PBE+D3(BJ) gives Nb3Se2S4 (space group P1, triclinic) a unit cell dimension a of 5.780 Å, a b lattice parameter of 5.783 Å, a c lattice constant of 6.300 Å, a volumetric mass density of 5.374 g/cm³, a mean nearest-neighbour distance of 2.490 Å and an average interlayer spacing of 6.027 Å.